DFT results

crystal, case, theory, remark, energy relative to the polar Pca21 phase [meV per formula unit]
"non-polar orthorhombic (Pbcn) HfO2 with Zr on 50% of the cation sites, with the dopants filling adjacent cation planes in turn, normal to the polar phase's c axis", "stress-free, Hf16Zr16O64 cell", r²SCAN, not checked against measurements, 46.1
Ga-doped antipolar orthorhombic Pbca Hf0.5Zr0.5O2 with 6.25% Ga on the cation sites and 1.56% charge-compensating O vacancies on the O sites, "stress-free, Hf15Zr15Ga2O63 SQS supercell, one configuration", HSE06 on r2SCAN+rVV10 geometries, not checked against measurements, 4.9
monoclinic P21/c HfO2 co-doped with Gd (3.12%) and Ta (3.12%) on the cation sublattice, "stress-free, Hf30GdTaO64 SQS supercell, one configuration", HSE06 on r2SCAN+rVV10 geometries, not checked against measurements, -63.7
"yttrium-doped HfO2, monoclinic P21/c polymorph, 18.8% cation-site substitution, 4.69% of O sites vacant as compensation", "stress-free, Hf26Y6O61 SQS supercell, one configuration", GGA-PBEsol, not checked against measurements; the polar phase is strongly distorted, -14.9
Sn-doped orthorhombic Pbcn HfO2 with 25% of cation sites doped, "stress-free, Hf24Sn8O64 SQS supercell, one configuration", DFT-LDA, not checked against measurements, 27.9
non-polar Pbcn phase of HfO2 with 6.25% of the cations replaced by Sc and 6.25% by Nb, "stress-free, Hf28Sc2Nb2O64 SQS supercell, one configuration", GGA-PBEsol, not checked against measurements, 53.6
monoclinic (P21/c) Hf0.5Zr0.5O2 with Y on 18.8% of the cation sites and compensating vacancies on 4.69% of the O sites, "stress-free, one quasi-random Hf13Zr13Y6O61 cell", r²SCAN, not checked against measurements; the polar phase is strongly distorted; a more distorted form of the stress-free polar phase is lower, -25.6
tetragonal P42/nmc ZrO2 with Sn substituting 12.5% of the cations, "stress-free, Zr28Sn4O64 SQS supercell, one configuration", HSE06 on r2SCAN+rVV10 geometries, the same calculation in r2SCAN+rVV10 missed its lab check, 19.8
tetragonal P42/nmc HfO2 with Zr substituting 25% of the cations, "stress-free, Hf24Zr8O64 SQS supercell, one configuration", DFT-LDA, the same calculation in r2SCAN+rVV10 missed its lab check, 53.7
"monoclinic (P21/c) ZrO2 with Sc on 6.25% of the cation sites, compensating vacancies on 1.56% of the O sites and uncompensated vacancies on 1.56% of the O sites", "stress-free, one quasi-random Zr30Sc2O62 cell", r²SCAN, not checked against measurements, -44.3
"tetragonal (P42/nmc) HfO2 with Zr on 75% of the cation sites, with the dopants filling adjacent cation planes in turn, normal to the polar phase's c axis", "stress-free, Zr24Hf8O64 cell", DFT-LDA, the same calculation in r2SCAN+rVV10 missed its lab check, 24.7
non-polar Pbcn phase of HfO2 with 12.5% of the cations replaced by La and 12.5% by Ta, "stress-free, Hf24La4Ta4O64 SQS supercell, one configuration", GGA-PBEsol, not checked against measurements; the polar phase is strongly distorted, 4.9
"ZrO2:Al,Gd (antipolar Pbca, Al = 3.12% of cations, Gd = 3.12% of cations, compensating V_O = 1.56% of O sites)", "stress-free, Zr30AlGdO63 SQS supercell, one configuration", HSE06 on r2SCAN+rVV10 geometries, not checked against measurements, -3.3
Hf0.5Zr0.5O2 with the monoclinic P21/c structure and 6.25% cationic substitution by Si, "stress-free, Hf15Zr15Si2O64 SQS supercell, one configuration", HSE06 on r2SCAN+rVV10 geometries, not checked against measurements, -60.5
"ZrO2 in the tetragonal P42/nmc structure with Cd replacing 6.25% of the cations, charge-balanced by vacancies on 3.12% of the O sites", "stress-free, Zr30Cd2O62 SQS supercell, one configuration", r2SCAN+rVV10, this method missed its lab check, -11.5
"lutetium and tantalum co-doped HfO2, antipolar orthorhombic phase (Pbca), at 12.5% and 12.5% of cation sites, respectively", "stress-free, Hf24Lu4Ta4O64 SQS supercell, one configuration", r2SCAN+rVV10, not checked against measurements, -18.4
tetragonal (P42/nmc) ZrO2 with Yb on 6.25% of the cation sites and compensating vacancies on 1.56% of the O sites, "stress-free, one quasi-random Zr30Yb2O63 cell", GGA-PBEsol, the same calculation in r2SCAN+rVV10 missed its lab check, -0.1
"ZrO2, antipolar o-phase (Pbca), Al on 6.25% of cation sites, 1.56% of O sites vacant for charge compensation and another 1.56% of O sites vacant without compensation", "stress-free, Zr30Al2O62 SQS supercell, one configuration", GGA-PBEsol, not checked against measurements, 16.6
t-Hf0.5Zr0.5O2 (space group P42/nmc) co-doped with 12.5% La and 6.25% Ce on cation sites plus 3.12% compensating V_O per O site, "stress-free, Hf13Zr13La4Ce2O62 SQS supercell, one configuration", DFT-LDA, "the same calculation in r2SCAN+rVV10 missed its lab check; the polar phase is strongly distorted; the tetragonal cell is distorted, and is tetragonal only on average", -24.0
charge-compensated V-doped monoclinic Hf0.5Zr0.5O2 (P21/c) with V on 12.5% of the metal sites and metal vacancies on 3.12% of the metal sites, "stress-free, Zr14Hf13V4O64 SQS supercell, one configuration", r2SCAN+rVV10, not checked against measurements, -49.8
antipolar Pbca-HfO2 with 6.25% Si on the cation sublattice and sequential dopant filling of adjacent (010) cation planes (indexed in the polar cell), "Hf30Si2O64 periodic cell, no epitaxial constraint, relaxed lattice", DFT-LDA, not checked against measurements, 7.3
t-ZrO2 (space group P42/nmc) co-doped with 6.25% Gd and 6.25% Sc on cation sites plus 3.12% compensating V_O per O site, "stress-free, Zr28Gd2Sc2O62 SQS supercell, one configuration", DFT-LDA, the same calculation in r2SCAN+rVV10 missed its lab check; a more distorted form of the stress-free polar phase is lower, -41.2
monoclinic (P21/c) HfO2 with Ba on 3.12% of the cation sites and compensating vacancies on 1.56% of the O sites, "stress-free, one quasi-random Hf31BaO63 cell", DFT-LDA, not checked against measurements, -33.2
HfO2 with the monoclinic P21/c structure and 3.12% cationic substitution by Sn, "stress-free, Hf31SnO64 SQS supercell, one configuration", HSE06 on r2SCAN+rVV10 geometries, not checked against measurements, -67.3
"HfO2, antipolar o-phase (Pbca), Si on 3.12% of cation sites, 1.56% of O sites vacant and uncompensated", "stress-free, Hf31SiO63 SQS supercell, one configuration", GGA-PBEsol, not checked against measurements, -10.9
non-polar orthorhombic (Pbcn) Hf0.25Zr0.75O2 with Ce on 3.12% of the cation sites, "stress-free, one quasi-random Zr24Hf7CeO64 cell", r²SCAN, not checked against measurements, 59.9
Ba-doped antipolar orthorhombic Pbca Hf0.5Zr0.5O2 with 6.25% Ba on the cation sites and 3.12% charge-compensating O vacancies on the O sites, "stress-free, Hf15Zr15Ba2O62 SQS supercell, one configuration", GGA-PBEsol, not checked against measurements, -22.1
antipolar orthorhombic (Pbca) Hf0.5Zr0.5O2 with Mo on 12.5% of the cation sites and compensating vacancies on 6.25% of the cation sites, "stress-free, one quasi-random Zr14Hf12Mo4O64 cell", r²SCAN, not checked against measurements, 20.5
tetragonal (P42/nmc) ZrO2 with Ca on 9.38% of the cation sites and compensating vacancies on 4.69% of the O sites, "stress-free, one quasi-random Zr29Ca3O61 cell", HSE06 on r2SCAN+rVV10 geometries, the same calculation in r2SCAN+rVV10 missed its lab check; the polar phase is strongly distorted, -50.5
"ZrO2:Al,F (P21/c monoclinic) with 12.5% cation-site Al and 6.25% anion-site F", "stress-free, Zr28Al4O60F4 SQS supercell, one configuration", r2SCAN+rVV10, not checked against measurements; the polar phase is strongly distorted; a more distorted form of the stress-free polar phase is lower, -44.6
"ZrO2 in the tetragonal P42/nmc structure with Lu replacing 6.25% of the cations, charge-balanced by vacancies on 1.56% of the O sites", "stress-free, Zr30Lu2O63 SQS supercell, one configuration", r2SCAN+rVV10, this method missed its lab check, 1.8
Sc-doped antipolar orthorhombic Pbca ZrO2 with 6.25% Sc on the cation sites and 1.56% charge-compensating O vacancies on the O sites, "stress-free, Zr30Sc2O63 SQS supercell, one configuration", r²SCAN, not checked against measurements, -6.6